Calculated properties

At the GGA-PBEsol level, magnesium germanium nitride (MgGeN$_{2}$) (R3m, no. 160) (+1.2% biaxial strain in the (0001) plane) shows a Debye temperature from elastic wave velocities of 577.5 K.